Calculated properties

When AlAs (aluminium arsenide) (space group F-43m, cubic) (sheared along [-1-12] on (111), cell otherwise free to relax) is calculated with DFT-r2SCAN, the strain energy at 21% shear strain is 134.9 meV/atom, the strain energy at 24.5% shear strain is 186.3 meV/atom and the strain energy at 28% shear strain is 244.8 meV/atom.

We ran DFT-r2SCAN on W (wolfram) (space group Pm-3n, cubic) (A15, [110](001) shear, all other σ_ij = 0) (remark: the structure may change to another form before the highest stress; past the first instability in r2SCAN) and found that its strain energy at 45.5% shear strain is 777.5 meV/atom.

When FeAl (space group Pm-3m) (in shear on (112) along [-1-11], other stresses relaxed) is calculated with DFT-r2SCAN (remark: a lower, probably false magnetic state was set aside; run without spin, though a magnetic state lies lower at the highest stress; past the first instability in r2SCAN), the strain energy at 10.5% shear strain is 33.3 meV/atom, the strain energy at 14% shear strain is 57.3 meV/atom, the strain energy at 17.5% shear strain is 86.5 meV/atom, the strain energy at 21% shear strain is 120.1 meV/atom, the strain energy at 24.5% shear strain is 157.5 meV/atom and the strain energy at 25.6% shear strain is 169.2 meV/atom.

We ran DFT-r2SCAN on CdTe (cadmium(II) telluride) (space group F-43m, cubic) (compression ∥ [111], all other σ_ij = 0) and found that its stored elastic energy at 0.8% strain in compression is 0.4 meV/atom, its stored elastic energy at 2% strain in compression is 2.3 meV/atom, its stored elastic energy at 4% strain in compression is 9.0 meV/atom, its stored elastic energy at 6% strain in compression is 20.1 meV/atom, its stored elastic energy at 8% strain in compression is 35.4 meV/atom and its stored elastic energy at 10% strain in compression is 54.9 meV/atom.